{"formula": "BuSH adsorbed on diamond(100)-(2×1), with one H on each dimer atom", "case": "molecular adsorption, coverage 0.99 nm⁻²", "xc": "r²SCAN+rVV10", "remark": "not checked against measurements", "binding energy to the surface (negative if bound) [eV]": -0.47}
{"formula": "BCl3 adsorbed on hydroxylated α-Al2O3(0001), with 15.3 bridging OH per nm²", "case": "coverage 0.73 per nm², intact", "xc": "RPA+rSE@PBEsol//r²SCAN+rVV10", "remark": "not checked against measurements; a bond of the surface opens", "binding energy to the surface (negative if bound) [eV]": -1.35}
{"formula": "adsorbed TiCl3 on N/Ti-terminated TiN(100)", "xc": "optB88-vdW//rev-vdW-DF2", "remark": "the same calculation in rev-vdW-DF2 missed its lab check", "ΔE_ads (negative for stable adsorption) [eV]": -3.41, "formation energy, ΔE_form, using solid Ti, HCl gas and H2 gas as references [eV]": -6.33}
{"formula": "Si(OEt)4 adsorbed on β-Si3N4(0001) with 6.0 F and 6.0 NH per nm²", "case": "molecular adsorption, coverage 0.67 nm⁻²", "xc": "rev-vdW-DF2//r²SCAN+rVV10", "remark": "not checked against measurements", "binding energy to the surface (negative if bound) [eV]": -0.71}
{"formula": "SiH3Cl adsorbed on Si-terminated CoSi2(111) precovered with 16.1 Si per nm²", "case": "1.12 nm² cell", "xc": "r²SCAN+rVV10//rev-vdW-DF2", "remark": "the same calculation in rev-vdW-DF2 missed its lab check on clean surfaces", "ΔE_ads (negative for stable adsorption) [eV]": -0.28, "change in adsorption energy relative to the clean surface (positive = weaker binding) [eV]": 0.02}
{"formula": "SiCl4 adsorbed on the clean TiC(100) surface", "case": "molecular adsorption, coverage 0.82 nm⁻²", "xc": "r²SCAN+rVV10", "remark": "this method missed its lab check", "binding energy to the surface (negative if bound) [eV]": -1.64}
{"formula": "CF2 adsorbed on Si(111), with one Cl on each top Si atom", "case": "coverage 0.87 per nm², intact", "xc": "RPBE-D3//r²SCAN+rVV10", "remark": "not checked against measurements; at best metastable, as a reacted form is lower in r2SCAN+rVV10", "binding energy to the surface (negative if bound) [eV]": -0.09}
{"formula": "N2 on Rh(111)", "xc": "RPBE//rev-vdW-DF2", "remark": "the same calculation in rev-vdW-DF2 missed its lab check", "ΔE_ads (negative for stable adsorption) [eV]": -0.21, "formation energy ΔEf with respect to gaseous NH3 and H2 [eV]": 1.40}
{"formula": "CO on the Si0.5Ge0.5(100) surface bearing OH on Si and H on Ge of every dimer in the alternate-side configuration", "case": "molecular adsorption, coverage 0.82 nm⁻²", "xc": "rev-vdW-DF2//r²SCAN+rVV10", "remark": "not checked against measurements; one random arrangement of the alloy; at best metastable, as a reacted form is lower in r2SCAN+rVV10", "binding energy to the surface (negative if bound) [eV]": -0.22}
{"formula": "TiCpCl3 adsorbed on Si-terminated C54-TiSi2(111) precovered with 7.3 CH3 per nm²", "case": "supercell area of 1.36 nm²", "xc": "rev-vdW-DF2", "remark": "this method missed its lab check on clean surfaces; the surface itself rearranges; the layer rearranges into a lower form than its reference; may include a further rebuilding of the surface", "ΔE_ads (negative for stable adsorption) [eV]": -0.62, "change in adsorption energy relative to the clean surface (positive = weaker binding) [eV]": -0.03}
{"formula": "AlEt3 adsorbed on bare rutile SnO2(110)", "case": "coverage 0.78 per nm², intact", "xc": "rev-vdW-DF2//r²SCAN+rVV10", "remark": "not checked against measurements; the gap nearly closes, so it's sensitive to the cell and method; depends on the slab's thickness; counts from the monomer, though the vapour can be largely dimers; at best metastable, as a reacted form is lower in r2SCAN+rVV10", "binding energy to the surface (negative if bound) [eV]": -2.32}
{"formula": "Ta(NtBu)(NEt2)3 adsorbed on Mo(110), with half a layer of O in threefold hollows (2×1)", "case": "coverage 0.55 per nm², intact", "xc": "r²SCAN+rVV10", "remark": "not checked against measurements", "binding energy to the surface (negative if bound) [eV]": -2.26}
{"formula": "dicobalt hexacarbonyl tert-butylacetylene adsorbed on fluorinated β-Ga2O3(010), with 2.9 terminal F and 8.7 bridging F per nm²", "case": "molecular adsorption, coverage 0.73 nm⁻²", "xc": "r²SCAN+rVV10", "remark": "not checked against measurements; the surface is metastable, as it has a lower form", "binding energy to the surface (negative if bound) [eV]": -1.53}
{"formula": "HfCp(NMe2)3 adsorbed on dried amorphous SiO2, with strained, exposed Si and 1.4 free OH per nm²", "case": "molecular adsorption, coverage 0.69 nm⁻²", "xc": "ωB97M-V//r²SCAN+rVV10", "remark": "the same calculation in r2SCAN+rVV10 missed its lab check; partly dissociated, with a bond stretched by over 18%; one small patch, and a learned potential made the glass; the surface is metastable, as it has a lower form", "binding energy to the surface (negative if bound) [eV]": -3.77}
{"formula": "phenol adsorbed on bare NiAl(110)", "case": "coverage 1.08 per nm², intact", "xc": "r²SCAN+rVV10 in VASP", "remark": "this method missed its lab check", "binding energy to the surface (negative if bound) [eV]": -0.78}
{"formula": "cyclo[CH2CH2CH2CH2CH2CH2] surface species on copper (111)", "xc": "rev-vdW-DF2", "remark": "this method missed its lab check", "ΔE_ads (negative for stable adsorption) [eV]": -0.50, "formation energy ΔEf with respect to gaseous CH4 and H2 [eV]": 3.32}
{"formula": "cyclo[CH(CH2CH3)CH2CH2CH2CH2] surface species on ruthenium (0001)", "xc": "r²SCAN+rVV10//rev-vdW-DF2", "remark": "the same calculation in rev-vdW-DF2 missed its lab check", "ΔE_ads (negative for stable adsorption) [eV]": -1.07, "formation energy ΔEf with respect to gaseous CH4 and H2 [eV]": 4.20}
{"formula": "atomic Cl on the (10-10) surface of GaN whose topmost Ga and N atoms each carry one OH and one H, respectively", "case": "surface coverage 1.01 /nm²", "xc": "r²SCAN+rVV10", "remark": "not checked against measurements", "binding energy to the surface (negative if bound) [eV]": -0.96, "adsorption energy per half Cl2 molecule consumed, free Cl2 as reference [eV]": 0.35}
{"formula": "SiMe2(NMe2)2 adsorbed on bare monoclinic WO3(001)", "case": "molecular adsorption, coverage 0.92 nm⁻²", "xc": "r²SCAN+rVV10", "remark": "not checked against measurements; the gap nearly closes, so it's sensitive to the cell and method", "binding energy to the surface (negative if bound) [eV]": -1.14}
{"formula": "PH3 adsorbed on bare GaAs(110)", "case": "coverage 0.74 per nm², intact", "xc": "ωB97M-V//r²SCAN+rVV10", "remark": "the same calculation in r2SCAN+rVV10 missed its lab check", "binding energy to the surface (negative if bound) [eV]": -0.78}
{"formula": "atomic H adsorbed on AlN(10-10), with one NH2 on each top Al and one H on each top N", "case": "coverage 1.08 per nm²", "xc": "RPBE-D3//r²SCAN+rVV10", "remark": "not checked against measurements; a self-trapped state could be lower", "binding energy to the surface (negative if bound) [eV]": -0.60, "adsorption energy per half H2 molecule consumed, free H2 as reference [eV]": 1.68}
{"formula": "WCl6 adsorbed on hydroxylated m-HfO2(-111), 2.3 terminal + 2.3 bridging OH nm⁻²", "case": "molecular adsorption, coverage 0.76 nm⁻²", "xc": "rev-vdW-DF2//r²SCAN+rVV10", "remark": "not checked against measurements; at best metastable, as a reacted form is lower in r2SCAN+rVV10; a bond of the surface opens", "binding energy to the surface (negative if bound) [eV]": -1.01}
{"formula": "SiCl4 on fluorinated cubic bixbyite Y2O3(111) at 9.3 F nm⁻²", "case": "molecular adsorption, coverage 0.52 nm⁻²", "xc": "rev-vdW-DF2//r²SCAN+rVV10", "remark": "not checked against measurements; partly dissociated, with a bond stretched by over 18%; one of several forms of this termination", "binding energy to the surface (negative if bound) [eV]": -1.50}
{"formula": "HCOOH(ads) on clean Ir(111)", "case": "molecular adsorption, coverage 0.98 nm⁻²", "xc": "rev-vdW-DF2", "remark": "the same calculation in r2SCAN+rVV10 missed its lab check", "binding energy to the surface (negative if bound) [eV]": -0.70}
{"formula": "AlH3(N(CH3)3)/RhAl(110) (Al/Rh termination)", "xc": "RPBE//rev-vdW-DF2", "remark": "the same calculation in rev-vdW-DF2 missed its lab check", "ΔE_ads (negative for stable adsorption) [eV]": -2.24, "energy of formation from Al(s), CH4(g), NH3(g) and H2(g) [eV]": 1.13}
{"formula": "Ru(acac)2(CO)2 adsorbed on Al-terminated RuAl(100) precovered with 1.9 acac per nm²", "case": "1.61 nm² cell, acac: acetylacetonate", "xc": "RPBE//rev-vdW-DF2", "remark": "the same calculation in rev-vdW-DF2 missed its lab check on clean surfaces", "ΔE_ads (negative for stable adsorption) [eV]": 0.30, "change in adsorption energy relative to the clean surface (positive = weaker binding) [eV]": 1.84}
{"formula": "Ni(dmap)2 adsorbed on Ni(111)", "case": "dmap: 1-dimethylamino-2-propoxide", "xc": "rev-vdW-DF2", "remark": "this method missed its lab check", "ΔE_ads (negative for stable adsorption) [eV]": -2.28, "E_f [Ni(s)/CH4(g)/H2O(g)/NH3(g)/H2(g) references] [eV]": 7.53}
{"formula": "InMe3 adsorbed on a free monolayer of WSe2", "case": "coverage 0.66 per nm², intact", "xc": "HSE06-D3//r²SCAN+rVV10", "remark": "not checked against measurements", "binding energy to the surface (negative if bound) [eV]": -0.88}
{"formula": "WOCl on Si-terminated tetragonal WSi2(112)", "xc": "optB88-vdW//rev-vdW-DF2", "remark": "the same calculation in rev-vdW-DF2 missed its lab check", "ΔE_ads (negative for stable adsorption) [eV]": -5.98, "energy of formation from W(s), HCl(g), H2O(g) and H2(g) [eV]": -2.20}
{"formula": "atomic N adsorbed on bare Ti(0001)", "case": "coverage 0.84 per nm²", "xc": "r²SCAN+rVV10", "remark": "this method missed its lab check; the slab's magnetism is unchecked; the slab's magnetism is probably much exaggerated", "binding energy to the surface (negative if bound) [eV]": -7.81, "adsorption energy per half N2 molecule consumed, free N2 as reference [eV]": -3.01}
{"formula": "HMe-amd adsorbed on Ni/Si-terminated NiSi(111)", "case": "HMe-amd: N,N'-dimethylacetamidine", "xc": "optB88-vdW//rev-vdW-DF2", "remark": "the same calculation in rev-vdW-DF2 missed its lab check", "ΔE_ads (negative for stable adsorption) [eV]": -2.48, "formation energy E_f with respect to gaseous CH4, NH3 and H2 [eV]": 2.01}
{"formula": "ClF3 adsorbate on the clean (110) face of rutile-structured TiO2", "case": "molecular adsorption, coverage 0.87 nm⁻²", "xc": "RPBE-D3//r²SCAN+rVV10", "remark": "not checked against measurements; depends on the slab's thickness; at best metastable, as a reacted form is lower in r2SCAN+rVV10", "binding energy to the surface (negative if bound) [eV]": -0.49}